{"compound": "O_i defect in a TiN(001)/a-Al2O3/TiN(001) capacitor stack with an added O areal density of 5.2 nm⁻²", "system": "d = 2.1 Å from the electrode's outermost plane, interface 2, 8.6×10¹³ cm^-2", "method": "DFT (r2SCAN)", "remark": "one site in one model; the defect moves or rebonds away from this site; includes another atom's leaving its site; includes a wider rearrangement of the stack; not checked against measurements", "E_f(EF,electrode) relative to molecular O2 [eV]": -1.87}
{"compound": "Y on Hf's site in a stack of orthorhombic Hf0.5Zr0.5O2 between TiN(111) electrodes with 5.6 more O per nm²", "system": "2.9 Å from the electrode's outer plane at interface 1, at a site bonded to 7 O, 6.3×10¹³ per cm²", "method": "DFT-PBEsol", "remark": "one site in one model; not checked against measurements", "formation energy at the electrode's Fermi level (against hcp Y and hcp Hf) [eV]": -1.61}
{"compound": "substitutional Mg at the Hf site in an amorphous HfO2 stack between TiN(001) electrodes with 5.2 extra O/nm²", "system": "3.1 Å from the electrode's outer plane at interface 1, in the amorphous HfO2, at a site bonded to 1 N + 7 O, 8.6×10¹³ per cm²", "method": "DFT-PBEsol", "remark": "one site in one model; includes a wider rearrangement of the stack; not checked against measurements", "formation energy at the electrode's Fermi level (against hcp Mg and hcp Hf) [eV]": 3.35}
{"compound": "nitrogen vacancy in a TiN(001)/a-Ta2O5/TiN(001) electrode stack", "system": "in the electrode, 4.2 Å from interface 1, coordinated by 6 Ti, 8.6×10¹³ cm⁻²", "method": "DFT-PBEsol", "remark": "one site in one model; not checked against measurements", "E_f(EF,electrode) relative to molecular N2 [eV]": 2.71}
{"compound": "substitutional La at the Si site in an amorphous SiO2 stack between Ru(0001) electrodes with 1.1 extra O/nm²", "system": "interface 1, a-SiO2 side, 4.5 Å from the electrode's surface plane, site bonded to 4 O, 10.5×10¹³ /cm²", "method": "hybrid DFT (HSE06)", "remark": "one site in one model; the defect moves or rebonds away from this site; includes another atom's leaving its site; includes a wider rearrangement of the stack; a lone defect's would differ; run without spin; a hybrid's energy for a metal is a doubtful reference; not checked against measurements", "formation energy at the electrode's Fermi level (against double hcp La and Si) [eV]": -1.90}
{"compound": "interstitial O in a stack of amorphous HfO2 between W(110) electrodes", "system": "1.2 Å from the electrode's outer plane at interface 1, 8.8×10¹³ per cm²", "method": "hybrid DFT (HSE06)", "remark": "one site in one model; includes a wider rearrangement of the stack; not checked against measurements", "E_f(EF,electrode) relative to molecular O2 [eV]": -4.37}
{"compound": "O on N's site in a stack of monoclinic ZrO2(010) between TiN(001) electrodes with 5.5 more O per nm²", "system": "in the electrode, 4.3 Å from interface 1, coordinated by 6 Ti, 9.2×10¹³ cm⁻²", "method": "LAK", "remark": "one site in one model; not checked against measurements", "E_f(EF,electrode) relative to molecular O2 and molecular N2 [eV]": -1.67}
{"compound": "interstitial O in a stack of amorphous Al2O3 between TaN(001) electrodes with 4.8 more O per nm²", "system": "1.7 Å from the electrode's outer plane at interface 1, 8.0×10¹³ per cm²", "method": "hybrid DFT (HSE06)", "remark": "one site in one model; not checked against measurements", "E_f(EF,electrode) relative to molecular O2 [eV]": -2.37}